Within ωB97X-D3(BJ), the gas-phase oxidative addition RhH(CO)3 + CH3CH2I → RhH(C2H5)I(CO)3 is found to have a net atomic charge of Rh in the product from Hirshfeld population analysis of 0.27 e.
ZrO2 with the monoclinic P21/c structure, Sr acceptors on 6.25% of the cation sublattice, O-site vacancies (3.12%) providing charge compensation (epitaxially strained to the (001) plane of the polar phase at +2% biaxial strain, in its own lowest-energy orientation, single Zr30Sr2O62 SQS) was studied in DFT (PBEsol) (remark: not checked against measurements; the monoclinic phase is strongly distorted), where its energy difference from the polar Pca2_1 film, E − E_film(Pca2_1) equals -44.7 meV per formula unit.
Within r²SCAN on HSE06 geometries, F on N's site next to Fe on Ga's site in wurtzite GaN (P63mc) (charge +1, spin 2, about Cs symmetry, nucleus: Fe with 3 N at 1.94 to 1.95 Å, part of the defect and with the most spin) (remark: transition-metal guests' couplings missed their lab check; the orbital term is left out, and may be large) is found to have a ⁵⁷Fe isotropic HFC constant of -12.8 MHz and a ⁵⁷Fe dipolar hyperfine parameter A_dip (A∥ = A_iso + 2A_dip) of -4.20 MHz.
Within r²SCAN on HSE06 geometries, the vacancy–Sc complex (v(O)–Sc(Hf)) in HfZrO4 (hafnium zirconate) (Pc) (polar orthorhombic phase, Hf and Zr in alternate (001) planes, charge 0, spin 1/2, on the O site with 2 Hf and 1 Zr at a mean 2.11 Å, about C1 symmetry, nucleus: Sc with 6 O at 2.11 to 2.29 Å, part of the defect, 3.91 Å from the atom with the most spin) (remark: transition-metal guests' couplings missed their lab check) is found to have a ⁴⁵Sc isotropic hfc constant of 103 MHz and an axial ⁴⁵Sc HFC parameter b (A_∥ = A_iso + 2b) of 12.7 MHz.
Within RPBE, ScN (scandium mononitride) (Fm-3m) (under (111)[11-2] shear, all other stress components relaxed) (remark: past the first instability in r2SCAN) is found to have a Cauchy shear stress τ under 10.5% shear deformation of 14.6 GPa, a Cauchy shear stress τ under 14% shear deformation of 19.0 GPa, a Cauchy shear stress τ under 17.5% shear deformation of 23.0 GPa, a Cauchy shear stress τ under 21% shear deformation of 26.5 GPa, a Cauchy shear stress τ under 24.5% shear deformation of 29.4 GPa and a Cauchy shear stress τ under 28% shear deformation of 31.7 GPa.
Within RPBE, H at the Σ5 (310)[001] symmetric tilt grain boundary in fcc Al (one solute atom per 1.01 nm²) (remark: the same calculation in r2SCAN missed its lab check) is found to have a lowest segregation energy, referenced to an interstitial site in bulk Al (negative values favour segregation) of -0.28 eV.
The etch step (*O)2SiF2 + HF(g) + HF(g) → (*O)SiF3 + *OH + HF(g) (HF breaking the Si-O back bond, with a second HF as the proton's relay; once the site has reacted with 1 HF) on α-cristobalite SiO2(101) with 4.9 NH2 per nm² (cell area 1.63 nm²) was studied in r²SCAN+rVV10 (remark: not checked against measurements; the surface is metastable, as it has a lower form), where its E(slab with both reactants co-adsorbed) − E(slab) − ΣE(isolated molecules) equals -1.41 eV, its ΔE_rxn with reactants and products at infinite separation equals -0.33 eV, its net energy change from separated reactants to separated products at the best site located equals -0.50 eV and its energy of the adsorbed products relative to the separated reactants equals -0.88 eV.
An O vacancy with added S (charge 0; 0.4 Å into the amorphous Al2O3 from the interface; nearest its centre are S at 0.0 Å, Al at 2.3 Å and Al at 2.4 Å) in a stack of amorphous In3GaZn2O8 with an amorphous Al2O3 overlayer was studied in PBEsol on HSE06 geometries (remark: atoms' shifts narrowly missed their lab check; one small model of the interface; includes a wider rearrangement of the stack), where its defect-induced ΔE_B(In 3d) (initial state, one atom 3.2 Å from the defect center, lower of 2 distinct values there) equals 0.17 eV and its initial-state In 3d core-electron binding energy shift (ΔCEBE) induced by the defect on one atom lying 3.2 Å from its centre, the higher in value of 2 classes at that radius equals 0.33 eV.
Migration of the O interstitial in NiSi (nickel monosilicide) (Pnma) (parallel to [010], where diffusion is fastest, H2O and H2 partial pressures of 1 bar each, dilute-solution approximation, ignoring compound formation) was studied in r²SCAN+rVV10 + harmonic transition-state theory on rescaled r²SCAN geometries and vibrations (remark: not checked against measurements), where its log₁₀[Φ/(atoms m⁻¹ s⁻¹)] at 100 °C equals -17.1, its log₁₀[Φ/(atoms m⁻¹ s⁻¹)] at 400 °C equals -0.5 and its log₁₀[Φ/(atoms m⁻¹ s⁻¹)] at 800 °C equals 7.3.
Ge incorporated on the Y sublattice in cubic yttrium(III) oxide (Ia-3) (Y site surrounded by 6 O atoms averaging 2.28 Å away, m_tot(q = -1) = 0 μB, m_tot(q = -2) = 1 μB, q = -1 not in its ground-state configuration) was studied in HSE06 hybrid DFT (remark: one vibration describes it poorly; the host also self-traps holes; such values missed their lab check), where its 0 K emission peak width (FWHM) for capture of a VBM hole by the -2 charge state equals 0.44 eV.
Within RPBE on rescaled r²SCAN geometries, Cl migration by the interstitial mechanism in W2C (P-31m) (remark: not checked against measurements; reaching this path from the most stable site may cost more; by separate channels that join only at a higher energy) is found to have an activation energy for migration in the (001) plane neglecting zero-point energy of 1.01 eV and an activation energy for migration in the (001) plane including r2SCAN zero-point energy of 1.00 eV.
Within r²SCAN+rVV10, the reaction Al-O + H2 → Al-H + H-O of one molecule with one Al-O bond in Al3O3N in non-crystalline form (single reaction site picked for a low TS: breaking bond 1.9 Å, first shell of attacked Al 5 O, first shell of leaving O 3 Al, angles to the bond at leaving atom 122° and 145°) (remark: this method missed its lab check on reaction energies; a learned potential made the glass; the search is unsure in glasses with a metal; the molecule falls apart with no barrier) is found to have a Δ_rG at 25 °C and gas partial pressures of 1 bar each of 1.59 eV, a Δ_rG at 400 °C and gas partial pressures of 1 bar each of 2.12 eV and a Δ_rG at 900 °C and gas partial pressures of 1 bar each of 2.85 eV.
Within r2SCAN meta-GGA, Cu on Si's site in NiSi2 (Fm-3m) is found to have a Bader charge on Cu of 0.08 e, a Cu site moment, m(Cu) of 0 μB, a V_rel of -5.3 Å^3, a nearest Cu–Ni separation of 2.46 Å and a nearest Cu–Si separation of 2.60 Å.
Within DD-PBE0 + transition-state theory with r²SCAN prefactors, oxygen vacancy (V_O) in amorphous indium zinc oxide with In:Zn = 1:1 (site mean) (remark: a learned potential made the glass; not checked against measurements; only 8 of 28 sites gave a value; in r2SCAN it would probably ionise first at most sites; a larger cell would probably lower r2SCAN's barrier at most sites) is found to have a log10(rate/s⁻¹) at T = 100 °C, vacancy migration by the lowest-barrier single hop, charge 0 of -12.0, a log10(rate/s⁻¹) at T = 250 °C, vacancy migration by the lowest-barrier single hop, charge 0 of -4.7 and a log10(rate/s⁻¹) at T = 400 °C, vacancy migration by the lowest-barrier single hop, charge 0 of -0.6.
gaseous BMe2(SiMe3) (name: dimethyl(trimethylsilyl)borane) was studied in ωB97X-D3(BJ), where its distance from the boron centre to a ligand carbon atom equals 1.571 Å, its R_B–Si equals 2.028 Å, its ∠C–B–C equals 120 °, its smallest ∠(C–B–Si) equals 119 ° and its ∠(C–B–Si)_max equals 122 °.
the gas-phase conversion of GeCl4 to GeCl3OCH2CH3 via protonolysis by CH3CH2OH with release of HCl was studied in transition-state theory with Eckart tunneling on r²SCAN-D4//ωB97X-D3(BJ) (remark: the same calculation in ωB97M-V missed its lab check on rates), where its base-10 logarithm of the limiting high-pressure rate constant k_∞ in cm³ molecule⁻¹ s⁻¹ at 100 °C equals -21.9, its base-10 logarithm of the limiting high-pressure rate constant k_∞ in cm³ molecule⁻¹ s⁻¹ at 200 °C equals -20.4, its base-10 logarithm of the limiting high-pressure rate constant k_∞ in cm³ molecule⁻¹ s⁻¹ at 300 °C equals -19.4 and its base-10 logarithm of the limiting high-pressure rate constant k_∞ in cm³ molecule⁻¹ s⁻¹ at 400 °C equals -18.6.
Within transition-state theory on PBE0-D3(BJ) on r²SCAN+rVV10 geometries, one N2 molecule in amorphous Si40O70 cell representing SiOₓ at x = 1.75 (remark: not checked against measurements; the glass is a bond-switching model; uncertain by an order of magnitude or more; a real film may be far more permeable) is found to have a log10 permeability in mol/(m s Pa) at 25 °C (dilute-gas limit, median of 5 cells) of -34.4, a log10 permeability in mol/(m s Pa) at 200 °C (dilute-gas limit, median of 5 cells) of -27.3, a log10 permeability in mol/(m s Pa) at 400 °C (dilute-gas limit, median of 5 cells) of -23.6 and a log10 permeability in mol/(m s Pa) at 900 °C (dilute-gas limit, median of 5 cells) of -19.8.
the gas-phase protolysis TaH3Cp2 + CH3C(O)OH → TaH3(CH3C(O)O)Cp + CpH was studied in transition-state theory with Eckart tunneling on ωB97M-V//ωB97X-D3(BJ) (remark: this method missed its lab check on rates; part of the path wasn't followed, so the barrier may be higher), where its log10 per-collision reaction probability (HPL, 100 °C) equals -26.2, its log10 per-collision reaction probability (HPL, 200 °C) equals -21.9, its log10 per-collision reaction probability (HPL, 300 °C) equals -19.0 and its log10 per-collision reaction probability (HPL, 400 °C) equals -16.9.
Within r2SCAN meta-GGA, the S–O complex (S(C)–O(C)) in 4H-carborundum (4H, q = 0, sites: C (4 Si at 1.89 Å) and C (4 Si at 1.88–1.90 Å)) is found to have a Bader effective charge of an individual C atom at a distance of 2.8 Å from the defect center of -2.67 e, a Bader effective charge of an individual Si atom at a distance of 2.9 Å from the defect center of 1.86 e, a Bader effective charge of an individual C atom at a distance of 3.0 Å from the defect center of -2.71 e, a Bader effective charge of an individual Si atom at a distance of 3.1 Å from the defect center of 2.74 e, a Bader effective charge of an individual Si atom at a distance of 3.2 Å from the defect center of 2.73 e and a Bader effective charge of an individual C atom at a distance of 3.4 Å from the defect center of -2.75 e.
Within HSE06 at r²SCAN's lattice, the C–Mg complex (C(i)–Mg(C)) in C (carbon) (Fd-3m) (defect charge -2, near-Cs geometry, strictly C1) (remark: the defect has a further local mode, which wasn't calculated) is found to have a mean C–C distance (defect C to 2 neighbours) of 1.533 Å.
Co-doped wurtzite ZnO with Co on 4.17% of cation sites (zero stress, one Zn46Co2O48 SQS supercell, best unconstrained minimum-energy path found for switching 48 f.u.) was studied in HSE06 on r²SCAN+rVV10 geometries (remark: not checked against measurements; a structure has almost no gap, so the k-mesh may be too coarse), where its energy barrier for polarization reversal equals 55.1 meV per formula unit.
Within PBEsol on HSE06 geometries, the vacancy–Si complex (v(O)–Si(Hf)) in hafnon (hafnium orthosilicate) (q = -1, S = 1/2, approximately C1 symmetry) is found to have an integrated spin density summed over all Hf sites of 0.03 electrons, an integrated spin density summed over all O sites of 0.34 electrons and an integrated spin density summed over all Si sites of 0.63 electrons.
HCOOH* → HCOO* + H* on Ru(10-15) precovered with 5.9 C2H5/nm² (supercell area of 1.35 nm²) was studied in r²SCAN+rVV10//rev-vdW-DF2 (remark: the same calculation in rev-vdW-DF2 missed its lab check on clean surfaces' barriers; the layer rearranges into a higher form than its reference, and a lower one may exist; the layer has a lower arrangement that the search missed; the search may have missed a lower arrangement of the layer), where its E_a from the adsorbed reactant equals 0.25 eV.
Within r2SCAN meta-GGA, V_Ga near the Si3N4/Al0.25Ga0.75N interface on the polar faces of Al0.25Ga0.75N (3.9 Å into the Al0.25Ga0.75N from interface 2, the N face, (000-1), of Al0.25Ga0.75N against Si3N4, at a site bonded to 4 N, Fermi level at the VBM of Al0.25Ga0.75N, against α-Ga) (remark: one site in one model; the defect moves or rebonds away from this site; not checked against measurements) is found to have a ΔH_f (q = +3) of 6.25 eV, a ΔH_f (q = +2) of 6.85 eV and a ΔH_f (q = -2) of 9.89 eV.